DFT results

formula & symmetry & functional & result \\
\hline
InPd2Y2 & #127 & r²SCAN & square root of the mean-square Fermi velocity 0.45 ×10⁶ m/s; ħω_ln 11 meV; coupling-weighted RMS phonon energy 13 meV; λ⟨ω²⟩ 62 meV²; phonon energy ħω where cumulative λ(ω) reaches λ/2 11 meV; phonon cutoff energy 22 meV \\
LaRu2B2 & Fddd & r²SCAN & square root of the mean-square Fermi velocity 0.34 ×10⁶ m/s; ħω_ln 21 meV; coupling-weighted RMS phonon energy 34 meV; λ⟨ω²⟩ 460 meV²; phonon energy ħω where cumulative λ(ω) reaches λ/2 18 meV; phonon cutoff energy 90 meV \\
AlHo2Si2 & #71 & r²SCAN & square root of the mean-square Fermi velocity 0.53 ×10⁶ m/s; ħω_ln 21 meV; coupling-weighted RMS phonon energy 27 meV; λ⟨ω²⟩ 270 meV²; phonon energy ħω where cumulative λ(ω) reaches λ/2 23 meV; phonon cutoff energy 50 meV \\
Hf3Ge2 & P4/mbm & PBEsol+SOC & square root of the mean-square Fermi velocity 0.34 ×10⁶ m/s; ħω_ln 14 meV; coupling-weighted RMS phonon energy 16 meV; λ⟨ω²⟩ 110 meV²; phonon energy ħω where cumulative λ(ω) reaches λ/2 14 meV; phonon cutoff energy 31 meV \\
TlMg2 & #189 & PBEsol+SOC & square root of the mean-square Fermi velocity 0.81 ×10⁶ m/s; ħω_ln 8.1 meV; coupling-weighted RMS phonon energy 14 meV; λ⟨ω²⟩ 97 meV²; phonon energy ħω where cumulative λ(ω) reaches λ/2 6.6 meV; phonon cutoff energy 29 meV \\
CaNiSi2 & Cmcm & r²SCAN & square root of the mean-square Fermi velocity 0.65 ×10⁶ m/s; ħω_ln 20 meV; coupling-weighted RMS phonon energy 25 meV; λ⟨ω²⟩ 270 meV²; phonon energy ħω where cumulative λ(ω) reaches λ/2 20 meV; phonon cutoff energy 53 meV \\
NiDyGe & #62 & r²SCAN & square root of the mean-square Fermi velocity 0.39 ×10⁶ m/s; ħω_ln 14 meV; coupling-weighted RMS phonon energy 16 meV; λ⟨ω²⟩ 110 meV²; phonon energy ħω where cumulative λ(ω) reaches λ/2 13 meV; phonon cutoff energy 29 meV \\
NbAs & #187 & r²SCAN & square root of the mean-square Fermi velocity 0.38 ×10⁶ m/s; total density of states at E_F (spin up + spin down) 0.18 per eV per atom; electron-phonon coupling parameter λ_ep 0.08; transport e-ph coupling strength (λ_tr) 0.10; phonon energy at which the cumulative transport electron-phonon coupling reaches half its total 26 meV; energy below which phonons contribute half of the electrical resistivity at 77 K 18 meV \\